First-principles data

formula  case  functional  remark  result
MgSiO₃ in non-crystalline form  reaction Si-O + H2 → Si-H + H-O of one molecule with one Si-O bond, one site chosen for a low-lying TS, bond length 1.56 Å, attacked Si neighbors: 4 O, leaving O neighbors: 1 Si + 1 Mg, Si–O–Mg angle: 144°  r2SCAN+rVV10  a learned potential made the glass; the attacked bond doesn't fully break  zero-point energy (ZPE) contribution to the transition state energy, referenced to the isolated molecule and the empty glass 0.10 eV; zero-point contribution to the energy of reaction (referenced to the isolated molecule and pristine glass) 0.25 eV
V single atom on a free-standing 1H-MoSe₂ monolayer with a single O-for-Se substitution in the top Se layer  -  rev-vdW-DF2 on r2SCAN+rVV10 geometries  not checked against measurements; assumes that the spin changes freely; a lower state that displaces an atom of the sheet isn't counted  Eb for penetration through the sheet, from the most stable site 1.75 eV
1T-HfS₂  rhodium substituting for hafnium (Rh_Hf)  r2SCAN+rVV10  -  rhodium Bader net charge at a total defect charge of -1 0.63 e
polar orthorhombic Hf₀.₇₅Zr₀.₂₅O₂ with Si substituting for 3.12% of the cations  zero external stress, single Hf₂₃Zr₈SiO₆₄ SQS cell, concerted ferroelectric switching via tetragonal geometry  r2SCAN+rVV10  the tetragonal structure is distorted  mean anion travel with respect to the cation sublattice 0.518 Å; Z* of an anion averaged over its travel -1.94 e
B diffusion in the Ir bulk  -  r2SCAN meta-GGA  this method missed its lab check  Q (formation + migration) 2.40 eV
a-Al₂O₃/a-InGaZnO₄ stack  Ga atom (bonded to 1 H at 1.70 Å and 4 O at 1.88 to 1.95 Å; bonded to the added H; 0.8 Å into the amorphous InGaZnO4 from the interface) at an O vacancy with added 2 H (charge +2; 1.7 Å into the amorphous InGaZnO4 from the interface) in a stack  HSE06 ΔSCF  atoms' shifts narrowly missed their lab check; one small model of the interface  Ga 2p CLS vs. the same atom with the defect absent 0.74 eV
Si(110), with one H on each top Si atom  ordered monolayer of the alkene C12H7F17 (Si-H* + R-CH=CH2 → Si-CH2CH2R*, R = 1H,1H,2H,2H-perfluorodecyl), 2.39 molecules per nm², 1 per cell  rev-vdW-DF2  -  N_gauche in the tails 0 per cell; avg. no. of bonds to substrate 1 per molecule; adsorbate carbon to surface silicon bond length 1.92 Å
interstitial H defect in the near-interface region of an amorphous HfO₂/monolayer WS₂ stack  0.4 Å inside 1L WS₂ from interface #1, 1 O neighbours at charge +1, 1 Hf neighbours at charge -1  HSE06+D3(BJ)  one site in one model; one charge is only metastable; this method missed its lab check  +1/0 transition energy above the valence-band top of single-layer WS₂ 3.97 eV; adiabatic (+1/0) trap level below the monolayer WS₂ conduction band -1.90 eV; (+1/0) charge transition level above the a-HfO₂ VBM 5.22 eV; EC − Et (+1/0, a-HfO₂) 0.33 eV